First-principles data

| compound | case | theory | remark | result |
|---|---|---|---|---|
| adsorbed Si$_{3}$H$_{8}$ splitting into adsorbed SiH$_{3}$SiH$_{2}$ and SiH$_{3}$ on Ni/Si-terminated NiSi(111) predosed with 0.6 iPr-dad per nm² | 1.54 nm² cell, iPr-dad: 1,4-diisopropyl-1,4-diazabutadiene | RPBE//rev-vdW-DF2 | a lower path, on which other bonds change too, may exist | transition-state energy relative to the separately adsorbed products 2.29 eV; saddle-point energy with respect to the gaseous reactant 1.21 eV |
| the reaction SiH2I2* → SiH2I* + I* on Co/Si-terminated CoSi(100) precovered with 3.4 CO per nm² | 1.17 nm² cell | RPBE//rev-vdW-DF2 | - | transition-state energy relative to the separately adsorbed products 0.99 eV; saddle-point energy with respect to the gaseous reactant -0.70 eV; change in apparent activation energy relative to the clean surface, both measured from the gas phase 0.40 eV |
| the reaction NH3* + F* → NH2* + HF* on Ru(0001) precovered with 11.8 F per nm² | 1.02 nm² cell | rev-vdW-DF2 | this method missed its lab check on clean surfaces' barriers; an adsorbed state may be short-lived | transition-state energy relative to the separately adsorbed products 1.06 eV |
| HCOOH(ads) → COOH(ads) + H(ads) on Mo(110) at a (CH$_{3}$)$_{3}$CN precoverage of 2.9 nm⁻² | lateral cell area: 1.75 nm² | RPBE//rev-vdW-DF2 | - | transition-state energy relative to the separately adsorbed products 0.72 eV |